Computed values

the reaction cyclo[C(CHC)CHCHCHCH]* → CHCHCHC(CH)CHC* on Rh(111) precovered with 3.0 I per nm², 1.01 nm² cell by optB88-vdW//rev-vdW-DF2 (remark: not checked against measurements) => reaction energy (each species adsorbed separately) 0.95 eV
reaction Ru(EtCp)2* + O* → Ru(EtCp)* + cyclo[C(CH2CH3)(O)CHCHCHCH]* on Ru(10-15) by optB88-vdW//rev-vdW-DF2 (remark: this method puts whole depositions too far uphill) => reaction energy (each species adsorbed separately) -1.08 eV
surface reaction SiBrCH3_ads → CH3_ads + SiBr_ads on C54 TiSi2(111), Si termination by r²SCAN+rVV10//rev-vdW-DF2 (remark: not checked against measurements) => reaction energy (each species adsorbed separately) 0.45 eV
amorphous-phase Al2O3, reaction Al-O + H2 → Al-H + H-O of one molecule with one Al-O bond, single reaction site chosen for low ETS and low E_product, 1.83 Å bond, first shell of attacked Al: 5 O, of leaving O: 3 Al, θ at O = 118° and 148° relative to the bond by rev-vdW-DF2 on r²SCAN+rVV10 geometries (remark: the same calculation in r2SCAN+rVV10 missed its lab check on reaction energies; a learned potential made the glass; other bonds change too; the search is unsure in glasses with a metal; includes a lasting rearrangement of the glass) => reaction energy (from the free gas and the empty glass, negative if favourable) 0.49 eV
CH2OH* -> HCHO* + H* on γ-TiAl(110) with Al termination by rev-vdW-DF2 (remark: not checked against measurements) => reaction energy (each species adsorbed separately) -1.47 eV
CH3NH2(ads) → CH3(ads) + NH2(ads) on ε-TaN(10-11) (N termination) by rev-vdW-DF2 (remark: not checked against measurements) => reaction energy (each species adsorbed separately) -1.40 eV
clean (110) facet of W, reaction MoOCl4 → MoCl2* + O* + Cl* + Cl* (in which further bonds part too), 1.13 nm² supercell by r²SCAN+rVV10 (remark: not checked against measurements) => reaction energy (from the separated reactants to the adsorbed products, with the surface annealed) -8.72 eV
bare Cu(111), reaction Hacac → acac* + H* (by O-H scission; Hacac = acetylacetone (enol)), 0.88 nm² cell by rev-vdW-DF2//r²SCAN+rVV10 (remark: not checked against measurements) => reaction energy (from the separated reactants to the adsorbed products, with the surface annealed) -0.40 eV
methylated amorphous SiO2 as a model for SiOCH, with 2.8 Si–CH3 nm⁻² and 1.4 OH nm⁻², reaction O-H* + Ru(C6H6)(chd) → O-Ru(chd)(C6H6·H)* (Ru(C6H6)(chd) = (benzene)(1,3-cyclohexadiene)ruthenium), 1.45 nm² supercell by optB88-vdW//r²SCAN+rVV10 (remark: not checked against measurements; one patch of a glass that a learned potential made; the slab may have a lower form) => reaction energy (from the separated reactants to the adsorbed products) -0.30 eV
monoclinic ZrO2(-111), hydroxylated (4.5 bridging OH per nm²), reaction [C4H9S]* + Ru(EtCp)2 → EtCp* + [C4H9S]Ru(EtCp) (Ru(EtCp)2 = bis(ethylcyclopentadienyl)ruthenium) at a full inhibitor layer of butanethiol (bound by BuSH + OH* → C4H9S* + H2O; 3.0 per nm²), 1.33 nm² supercell by rev-vdW-DF2//r²SCAN+rVV10 (remark: not checked against measurements) => reaction energy (from the separated reactants to the separated products) 3.05 eV
bare Pt(111), reaction HfCpCl3 → Hf(C5H5)Cl2* + Cl* (HfCpCl3 = trichloro(cyclopentadienyl)hafnium), 1.07 nm² cell by optB88-vdW//r²SCAN+rVV10 (remark: not checked against measurements; its electronic state is in doubt) => reaction energy (from the separated reactants to the adsorbed products) -1.58 eV
reaction Sc(acac)* → Sc(CH3C(O)CHC(CH2)O)* + H* on Al/Sc-terminated Al3Sc(111), acac: acetylacetonate by rev-vdW-DF2 (remark: this method puts whole depositions too far uphill) => reaction energy (each species adsorbed separately) -0.04 eV
amorphous-phase La2Si2O7, reaction La-O + H2O → La-OH + H-O of one molecule with one La-O bond, for one 2.75 Å bond chosen for a low-energy transition state, attacked La bonded to 8 O, leaving O bonded to 1 Si and 2 La at 92° and 98° to that bond by rev-vdW-DF2 on r²SCAN+rVV10 geometries (remark: the same calculation in r2SCAN+rVV10 missed its lab check on reaction energies; a learned potential made the glass; other bonds change too; the search is unsure in glasses with a metal; the attacked bond doesn't fully break; the product is barely a minimum) => reaction energy (from the free gas and the empty glass, negative if favourable) -0.61 eV
otherwise clean Si(001)-2×1, with its top two layers of Ge, reaction H* + H* → H2(g) (recombinative desorption) at neighbouring atoms of two dimers in one row (Ge-H and Ge-H), 2.36 nm² surface cell by RPBE//r²SCAN+rVV10 (remark: not checked against measurements; the reference surface relaxed to a lower form) => reaction energy (to the separated products) 0.40 eV, reaction energy (to the adsorbed products, before desorption) 0.44 eV, desorption energy of the gaseous product -0.03 eV
elementary step SiH2SiH2_ad → 2 SiH2_ad on Si-terminated CoSi2(111) by r²SCAN+rVV10//rev-vdW-DF2 (remark: not checked against measurements; a bond is so stretched that an adsorbate may be little more than its pieces) => reaction energy (each species adsorbed separately) -0.10 eV
surface reaction C2H4(ads) + O(ads) → CH2CH(ads) + OH(ads) on Ni(111) by optB88-vdW//rev-vdW-DF2 (remark: not checked against measurements) => reaction energy (each species adsorbed separately) 0.27 eV